A Ga atom (bonded to 4 O; 3.99 Å from the defect) at interstitial H (charge +1; as a hydroxyl; nearest metals Ga at 2.2 Å, Zn at 2.3 Å, Zn at 2.4 Å, In at 3.1 Å and Ga at 3.1 Å) in a-InGaZnO4 (low density, 4.75 g/cc) was studied in DFT-r2SCAN (remark: not checked against measurements; a learned potential made the glass; includes a lasting rearrangement of the glass; without the cell's charged background, about 0.2 eV higher per unit of positive charge; with the core hole its sign may differ), where its Ga 1s BE shift (initial state only) vs. mean Ga BE of the defect-free film equals -0.03 eV and its initial-state chemical shift of the Ga 1s XPS binding energy from the same atom's defect-free value equals 0.14 eV.